[r2SCAN+rVV10] rhombohedral MgAl2Se4(0001) with a rhombohedral Y2C(0001) overlayer (remark: this method failed a lab check: work of separation): work of separation (WoS) = 1.33 J m-2
[r2SCAN+rVV10] cubic InP(111)B with a rhombohedral Bi2Te2Se(0001) overlayer: work of separation (WoS) = 0.403 J m-2, shortest nearest-neighbor distance across the interface = 3.23 Å, interface dipole Δ = -0.425 eV